plutonium(III) hydride (PuH3) (P63/mmc, No. 194), C-for-H substitution (9-fold site), 16.7% C by TASK (remark: not the ground state) → mean density of states in a window of roughly ±0.4 eV centred on E_F 0.739 states/eV per atom, spin polarization around the Fermi energy 94.83 %, total spin moment per cell 8.996 Bohr magnetons, max. atomic spin moment m_s 4.724 Bohr magnetons
corundum-type Ti2O3 (R-3c), F substituting for O, 16.7% F by DFT-r2SCAN → mean density of states in a window of roughly ±0.4 eV centred on E_F 0.347 states/eV per atom
Ti3IrRhIn3 (P-6, No. 174) by TM → mean density of states in a window of roughly ±0.4 eV centred on E_F 0.581 states/eV per atom
Ca4Pd3Cu (Pmm2) by DFT (LDA) → mean density of states in a window of roughly ±0.4 eV centred on E_F 0.372 states/eV per atom
V12AuSi3 (Pmmm, No. 47), Ta-for-vanadium substitution (site 4 of 5), 1 in 24 by DFT-r2SCAN → mean density of states in a window of roughly ±0.4 eV centred on E_F 1.113 states/eV per atom
YGa5Al (P4/mmm, No. 123) by DFT-PBEsol → mean density of states in a window of roughly ±0.4 eV centred on E_F 0.385 states/eV per atom
V15W (Cmmm, No. 65) by r2SCAN+D3(BJ)-ATM+SOC → mean density of states in a window of roughly ±0.4 eV centred on E_F 1.540 states/eV per atom
PtTe2 (P-3m1), Sn substituting for Te, 1 in 18 by optB88-vdW → mean density of states in a window of roughly ±0.4 eV centred on E_F 0.361 states/eV per atom
Cu3Au-type Pt3Sn, Au-for-Pt substitution, 3.7% Au by DFT-HSE06 → mean density of states in a window of roughly ±0.4 eV centred on E_F 0.184 states/eV per atom
ScCoNiGa (F-43m, No. 216), neutral antisite Co on the Sc sublattice, 32-atom cell by DFT-r2SCAN → mean density of states in a window of roughly ±0.4 eV centred on E_F 0.353 states/eV per atom, spin polarization around the Fermi energy 33.50 %, total spin moment per cell 14 Bohr magnetons, max. atomic spin moment m_s 2.210 Bohr magnetons
Ti2GeN (R-3m, No. 166), neutral Ge vacancy defect, 28-atom cell by optB88-vdW → mean density of states in a window of roughly ±0.4 eV centred on E_F 0.648 states/eV per atom
PdAgZn2 (P4/mmm, No. 123), Au-for-Pd substitution, 1 in 8 by DFT-PBEsol → mean density of states in a window of roughly ±0.4 eV centred on E_F 0.321 states/eV per atom